Crystal & System & Theory & Remark & Result \\
\hline
aqueous oxidation of the Si-Si bond of SiH-Si under the dimer of a nine-atom cage cut from Si(100) and capped with H (a cluster model of silicon) by H2O2 & 3 extra explicit H2O, [etchant] = 1 M, multistep oxidation pathway & PBE0-D3(BJ)/SMD//B3LYP-D4 & this method missed its lab check; in ωB97M-V/SMD it lies below a neighboring minimum, so is no barrier from that side & first transition-state Gibbs energy referenced to infinitely separated reactants (silicon–oxygen bond formation and 2 hydrogen transfers, 25 °C) 88.2 kJ/mol \\
aqueous cleavage of the B-O bond of [B(OH)F2-OSiH3]⁻ (a cluster model of borosilicate glass) by F⁻ & dissociative mechanism, 3 additional explicit waters, etchant concentration 1 mol/L & PBE0-D3(BJ)/SMD//B3LYP-D4 & this method missed its lab check; no saddle was found, so a constrained structure stands in for it; in ωB97M-V/SMD it lies below a neighboring minimum, so is no barrier from that side; continuum solvation is poor at so high a charge & Gibbs energy of the first transition state relative to the separated reactants (B-O breaks, 25 °C) 117.7 kJ/mol; ΔG$_{TS2}$ relative to the free reactants (B-F bond forming, T = 25 °C) 116.0 kJ/mol \\
Ti–O bond cleavage in Ti(OH)$_3$-OTi(OH)$_3$ (a cluster model of TiO$_2$) by HF in aqueous solution & microsolvated by 3 extra waters, 1 mol/L etchant, metal binds the entering ligand first & ωB97M-V/C-PCM//B3LYP-D4 & this method missed its lab check; in ωB97M-V/SMD it lies below a neighboring minimum, so is no barrier from that side; includes the metal's uptake of water; the metal may hold too few waters; forms with a further bridge, which can be much lower, were left out & Gibbs free energy difference ΔG at 25 °C of transition state 1 (Ti-F formation accompanied by H transfer) with respect to the sum of the isolated reactants 19.6 kJ/mol \\
the aqueous cleavage of the Ge-H bond of GeH(GeH3)2-H (a cluster model of germanium) by NH3 & 3 further explicit waters, etchant at 1 mol/L, direct path with no adduct & LC-ωPBE-D3(BJ)/SMD//B3LYP-D4 & this method missed its lab check; no saddle was found, so a constrained structure stands in for it & Gibbs free energy of the first transition state (Ge-N bond formation and Ge-H bond cleavage) relative to the separated reactants at 25 °C 175.4 kJ/mol \\